Simulation summary

| crystal | system | method | remark | result |
|---|---|---|---|---|
| a-InGaO (In:Ga = 2:1) | In atom (bonded to 6 O; 2.71 Å from the defect) at interstitial H (charge -1; as a hydroxyl; nearest metals Ga at 2.4 Å, In at 2.5 Å, In at 2.7 Å, In at 2.7 Å and In at 2.8 Å) | r2SCAN | not checked against measurements; a learned potential made the glass; metals trap two of the electrons, and in HSE06 such forms are almost never as stable as charge +1; without the cell's charged background, about 0.2 eV higher per unit of positive charge; with the core hole its sign may differ | initial-state contribution to the In 1s binding energy shift from the average over In atoms in the defect-free film -0.39 eV; initial-state chemical shift of the In 1s XPS binding energy from the same atom's defect-free value 0.01 eV |
| amorphous In-Ga oxide (In:Ga = 3:1) | In atom (bonded to 6 O and 1 H; to 6 O without the defect; 2.37 Å from the defect) at interstitial H (charge -1; as H on metal; nearest metals Ga at 1.6 Å, In at 2.4 Å, In at 3.1 Å, In at 3.3 Å and Ga at 3.6 Å) | r2SCAN | not checked against measurements; a learned potential made the glass; usually not the lowest form at this charge; includes a lasting rearrangement of the glass; without the cell's charged background, about 0.2 eV higher per unit of positive charge; with the core hole its sign may differ | initial-state contribution to the In 1s binding energy shift from the average over In atoms in the defect-free film 0.14 eV; initial-state chemical shift of the In 1s XPS binding energy from the same atom's defect-free value 0.62 eV |
| a-In–Ga–Zn–O with cation ratio In:Ga:Zn = 1:2:1 | In atom (with a share of the trapped electrons; neighbours O at 2.04, 2.17 and 2.20 Å; nearest metal Ga at 2.85 Å; 1.79 Å from the defect) at an O vacancy (charge 0; the missing O was bonded to 1 In, 1 Ga and 1 Zn; nearest metals Ga at 1.7 Å, In at 1.8 Å, Zn at 1.9 Å, Ga at 3.7 Å and In at 4.0 Å) | r2SCAN | not checked against measurements; a learned potential made the glass; with the core hole its sign may differ | initial-state contribution to the In 1s binding energy shift from the average over In atoms in the defect-free film 0.40 eV; initial-state chemical shift of the In 1s XPS binding energy from the same atom's defect-free value 0.32 eV |
| a-InZnO (In:Zn = 2:1) | In atom (bonded to 5 O and 1 H; to 6 O without the defect; 2.40 Å from the defect) at an O vacancy holding two H (charge 0; as two H on metals; the missing O was bonded to 4 In; nearest metals In at 1.7 Å, In at 2.4 Å, In at 2.4 Å, In at 2.8 Å and Zn at 3.7 Å) | r2SCAN | not checked against measurements; a learned potential made the glass; includes a lasting rearrangement of the glass; with the core hole its sign may differ | initial-state contribution to the In 1s binding energy shift from the average over In atoms in the defect-free film 0.27 eV; initial-state chemical shift of the In 1s XPS binding energy from the same atom's defect-free value 0.43 eV |
| a-InZnO (In:Zn = 5:1) | In atom (bonded to 6 O; 3.97 Å from the defect) at interstitial H (charge +1; as a hydroxyl; nearest metals Zn at 2.5 Å, In at 2.6 Å, In at 2.6 Å, In at 3.0 Å and Zn at 3.2 Å) | r2SCAN | not checked against measurements; a learned potential made the glass; without the cell's charged background, about 0.2 eV higher per unit of positive charge; with the core hole its sign may differ | initial-state contribution to the In 1s binding energy shift from the average over In atoms in the defect-free film -0.09 eV; initial-state chemical shift of the In 1s XPS binding energy from the same atom's defect-free value 0.01 eV |
| amorphous In-Ga-Zn oxide (In:Ga:Zn = 3:2:1) | In atom (bonded to 5 O; 3.73 Å from the defect) at an O vacancy holding one H (charge +1; as H on metal; the missing O was bonded to 2 In, 1 Ga and 1 Zn; nearest metals Ga at 1.9 Å, Zn at 2.1 Å, In at 2.3 Å, In at 2.7 Å and In at 3.2 Å) | r2SCAN | not checked against measurements; a learned potential made the glass; without the cell's charged background, about 0.2 eV higher per unit of positive charge; with the core hole its sign may differ | initial-state contribution to the In 1s binding energy shift from the average over In atoms in the defect-free film -0.03 eV; initial-state chemical shift of the In 1s XPS binding energy from the same atom's defect-free value -0.04 eV |
| a-In–Ga–Zn–O with cation ratio In:Ga:Zn = 4:1:1 | In atom (bonded to 4 O and 1 H; to 5 O without the defect; 2.02 Å from the defect) at an O vacancy holding one H (charge -1; as H on metal; the missing O was bonded to 3 In; nearest metals In at 2.0 Å, In at 2.1 Å, In at 2.3 Å, In at 3.1 Å and In at 3.3 Å) | r2SCAN | not checked against measurements; a learned potential made the glass; metals trap two of the electrons, and in HSE06 such forms are almost never as stable as charge +1; includes a lasting rearrangement of the glass; without the cell's charged background, about 0.2 eV higher per unit of positive charge; with the core hole its sign may differ | initial-state contribution to the In 1s binding energy shift from the average over In atoms in the defect-free film 0.49 eV; initial-state chemical shift of the In 1s XPS binding energy from the same atom's defect-free value 0.46 eV |
| a-In–Ga–Zn–O with cation ratio In:Ga:Zn = 2:3:1 | In atom (bonded to 6 O; 3.94 Å from the defect) at an O vacancy (charge +2; the missing O was bonded to 2 In, 1 Ga and 1 Zn; nearest metals In at 2.3 Å, In at 2.6 Å, Zn at 2.7 Å, Ga at 2.7 Å and In at 3.4 Å) | r2SCAN | not checked against measurements; a learned potential made the glass; without the cell's charged background, about 0.2 eV higher per unit of positive charge; with the core hole its sign may differ | initial-state contribution to the In 1s binding energy shift from the average over In atoms in the defect-free film 0.31 eV; initial-state chemical shift of the In 1s XPS binding energy from the same atom's defect-free value 0.09 eV |
| a-In–Ga–Zn–O with cation ratio In:Ga:Zn = 2:1:3 | In atom (bonded to 6 O; 3.76 Å from the defect) at interstitial H (charge +1; as a hydroxyl; nearest metals Zn at 2.2 Å, Zn at 2.4 Å, Zn at 2.4 Å, Zn at 2.5 Å and Zn at 3.2 Å) | r2SCAN | not checked against measurements; a learned potential made the glass; includes a lasting rearrangement of the glass; without the cell's charged background, about 0.2 eV higher per unit of positive charge; with the core hole its sign may differ | initial-state contribution to the In 1s binding energy shift from the average over In atoms in the defect-free film -0.07 eV; initial-state chemical shift of the In 1s XPS binding energy from the same atom's defect-free value -0.10 eV |
| amorphous In$_2$O$_3$ (a-In$_2$O$_3$) | In atom (bonded to 6 O; 3.94 Å from the defect) at interstitial H (charge +1; as a hydroxyl; nearest metals In at 2.7 Å, In at 2.7 Å, In at 2.7 Å, In at 3.2 Å and In at 3.8 Å) | r2SCAN | not checked against measurements; a learned potential made the glass; the structure isn't a minimum in HSE06; without the cell's charged background, about 0.2 eV higher per unit of positive charge; with the core hole its sign may differ | initial-state contribution to the In 1s binding energy shift from the average over In atoms in the defect-free film -0.25 eV; initial-state chemical shift of the In 1s XPS binding energy from the same atom's defect-free value 0.07 eV |
| amorphous In-Ga-Zn oxide (In:Ga:Zn = 3:1:1) | In atom (neighbours O at 2.11, 2.13, 2.14, 2.20, 2.22 and 2.41 Å; nearest metal Ga at 2.96 Å), defect-free, quenched sample 6 | r2SCAN | not checked against measurements; a learned potential made the glass | initial-state contribution to the In 1s binding energy shift from the average over In atoms in the defect-free film -0.03 eV |
| amorphous InGaZnO$_4$ generated with a cooling rate of 3 K/ps | In atom (with a share of the trapped electrons; neighbours O at 2.24, 2.29 and 2.39 Å; nearest metal Zn at 3.03 Å; 4.14 Å from the defect) at interstitial H (charge -1; as a hydroxyl; nearest metals Ga at 2.4 Å, Ga at 2.4 Å, Zn at 2.6 Å, Ga at 3.2 Å and Ga at 3.3 Å) | r2SCAN | not checked against measurements; a learned potential made the glass; it may ionize in a larger cell; metals trap two of the electrons, and in HSE06 such forms are almost never as stable as charge +1; without the cell's charged background, about 0.2 eV higher per unit of positive charge; with the core hole its sign may differ | initial-state contribution to the In 1s binding energy shift from the average over In atoms in the defect-free film 0.11 eV; initial-state chemical shift of the In 1s XPS binding energy from the same atom's defect-free value -0.23 eV |